Computed values

Compound; Symmetry; System; Method; Remark; log10 of the vacancy concentration per host atom required to trap 50% of the N at 100 °C; log10 of the vacancy concentration per host atom required to trap 50% of the N at 400 °C; log10 of the vacancy concentration per host atom required to trap 50% of the N at 800 °C
Ta2C; P-3m1; N trapped at a vacancy of C; r²SCAN+rVV10 on rescaled r²SCAN geometries; not checked against measurements; -44.1; -24.7; -15.7
titanium diboride; P6/mmm; N bound to the B vacancy; PBEsol on rescaled r²SCAN geometries; not checked against measurements; -70.7; -39.4; -24.7